First-principles data

DFT (PBEsol) gives S incorporated on the N sublattice (site 1 of 2) in Sc10Ge4N3 [I4/mmm] (on 1 of 6 sublattice sites) a density of electronic states g(E) within roughly 0.4 eV on either side of the Fermi level of 0.655 states/eV per atom.
hybrid DFT (HSE06) gives Ge incorporated on the Sb sublattice in Pt4Pd3Sb [C2/m] (on 1 of 4 sublattice sites) (remark: doubtful: the k-mesh, or the interpolation on it, may be too coarse) a density of electronic states g(E) within roughly 0.4 eV on either side of the Fermi level of 0.683 states/eV per atom.
rev-vdW-DF2 gives tetragonal rutile vanadium dioxide a density of electronic states g(E) within roughly 0.4 eV on either side of the Fermi level of 0.574 states/eV per atom, a near-E_F spin polarization of 73.85 % and a maximum site-projected spin moment of 1.016 μB.
DFT (r2SCAN) gives C incorporated on the P sublattice in PdWP2 [P63/mmc] (on 1 of 16 sublattice sites) a density of electronic states g(E) within roughly 0.4 eV on either side of the Fermi level of 0.252 states/eV per atom.
hybrid DFT (HSE06) predicts that BaMg3Ga2 [P-1] has a density of electronic states g(E) within roughly 0.4 eV on either side of the Fermi level of 0.400 states/eV per atom.
rSCAN predicts that NbVMo2Pt8 [Fmmm] has a density of electronic states g(E) within roughly 0.4 eV on either side of the Fermi level of 0.598 states/eV per atom.
DFT (r2SCAN) gives a neutral Cu interstitial in copper indium telluride [R3m] (28-atom simulation cell) a density of electronic states g(E) within roughly 0.4 eV on either side of the Fermi level of 0.185 states/eV per atom.
r2SCAN+SOC gives Na substituting for Zr in ZrPd3Ge2 [Pmc21] (1 in 4) a density of electronic states g(E) within roughly 0.4 eV on either side of the Fermi level of 0.442 states/eV per atom.